Calculated properties

- amorphous SiO2 structure of typical density obtained via bond-switching moves, one NH3 molecule, transition state at the bottleneck of one cell, ring of 8 Si and 8 O atoms, centered 1.9 Å from the nearest atom of the unperturbed glass, shortest N–Si distance 2.04 Å: r²SCAN+rVV10 (remark: the glass is a bond-switching model) highest harmonic frequency of the guest (host atoms fixed) 3520 cm^-1, 2nd highest harmonic normal-mode frequency of the gas species with the glass network fixed 3490 cm^-1, 3rd largest harmonic wavenumber of the guest species with the host immobilized 3400 cm^-1, rigid-host harmonic frequency ω of guest mode 4 (in descending order of frequency) 1640 cm^-1, rigid-host harmonic frequency ω of guest mode 5 (in descending order of frequency) 1630 cm^-1, rigid-host harmonic frequency ω of guest mode 6 (in descending order of frequency) 1300 cm^-1